Computed values

With DFT (r2SCAN), we obtain for AgYS2O8 (C2/m) a median optical excitation energy of 11.65 eV.

Calculations on SeOCl2 (P2_1/m) (under an applied pressure of 1.5 GPa) with r2SCAN+D3(BJ) yield a median optical excitation energy of 5.914 eV.

With DFT (r2SCAN), we obtain for SrO2 (Pnma) (+0.8% biaxial strain in the (001) plane) a median optical excitation energy of 10.12 eV and an avg. in-plane stress (+ = tension) of 0.717 GPa.

With BEEF-vdW, we obtain for InLuGe2O7 (C2/m) a median optical excitation energy of 9.111 eV.

With r2SCAN+rVV10, we obtain for PbSnO3 (C2/m) a median optical excitation energy of 6.852 eV and an energy difference ΔE with respect to the Fd-3m phase of -88.74 meV per atom.

Calculations on C40 MoSi2 with DFT-PBEsol yield a median optical excitation energy of 3.001 eV.

Calculations on MgSe (I-43m) with G0W0+BSE yield a median optical excitation energy of 6.766 eV.

With r2SCAN+D3(BJ), we obtain for HfSn4S4Se6 (P3m1) (+1% biaxial strain in the (0001) plane) a median optical excitation energy of 4.911 eV, a strain energy Es of 2.152 meV per atom and an avg. in-plane stress (+ = tension) of 1.418 GPa.

Calculations on BiSeBr (P3m1) with DFT (LDA) yield a median optical excitation energy of 3.618 eV.

Calculations on SrBi2HfO6 (R3) with HSE06+BSE yield a median optical excitation energy of 6.045 eV.

Calculations on BiTaO4 (Cmcm) with DFT-PBEsol yield a median optical excitation energy of 6.975 eV.

Calculations on In3Ga4AlP8 (Pm) with DFT (r2SCAN) yield a median optical excitation energy of 4.674 eV.

Calculations on CdZnSSe (P6_3mc) with DFT-PBEsol yield a median optical excitation energy of 5.278 eV.

Calculations on CaZnCdSO6 (R3) with hybrid DFT (HSE06) yield a median optical excitation energy of 12.25 eV.

With DFT-PBEsol, we obtain for MgZnC (P4_2/mmc) a median optical excitation energy of 3.609 eV and a relative energy vs. F-43m ordering of 78.14 meV per atom.

With hybrid DFT (HSE06), we obtain for PbS (Cmcm) (under an applied pressure of 8 GPa) a median optical excitation energy of 3.721 eV.

With DFT-PBEsol, we obtain for Ruddlesden-Popper Ba2SnO4 (I4/mmm) (-1% uniaxial strain along [110]) a median optical excitation energy of 8.167 eV, a strain energy Es of 0.868 meV per atom and a uniaxial stress (tension positive) of -1.545 GPa.

Calculations on BaZn2As2 (P-3m1) (-1% biaxial strain in the (0001) plane) with DFT-PBEsol yield a median optical excitation energy of 2.903 eV, a strain energy Es of 2.026 meV per atom and an avg. in-plane stress (+ = tension) of -1.270 GPa.

With DFT-PBEsol, we obtain for C40 WSi2 (under uniaxial strain of +2% in the [0001] direction) a median optical excitation energy of 3.124 eV, a strain energy Es of 5.526 meV per atom and a uniaxial stress (tension positive) of 6.562 GPa.

Calculations on Zn2Cd2S2SeTe (Ama2) with hybrid DFT (HSE06) yield a median optical excitation energy of 6.120 eV.

With MS2, we obtain for ZnSiP2 (Pna2_1) a median optical excitation energy of 4.911 eV.

Calculations on LuBiSi2O7 (C2) with DFT-PBEsol yield a median optical excitation energy of 8.462 eV.

Calculations on K2TiBr4I2 (C2/m) with DFT (r2SCAN) yield a median optical excitation energy of 4.842 eV.

With HSE06+BSE, we obtain for YbFCl (P4/nmm) a median optical excitation energy of 10.03 eV.